## gaseous SH(OMe), name: hydrido(methoxo)sulfur
ωB97X-D3(BJ) results
r(S-H) (center to ligand): 1.348 Å
S-O internuclear distance: 1.647 Å
θ(H–S–O): 99 degrees

## gaseous SH⁺, triplet, cation of: sulfanyl radical
ωB97X-D3(BJ) results
S-H internuclear distance: 1.365 Å

## gaseous H2S, name: hydrogen sulfide
ωB97X-D3(BJ) results
r(S-H) (center to ligand): 1.338 Å
θ(H–S–H): 93 degrees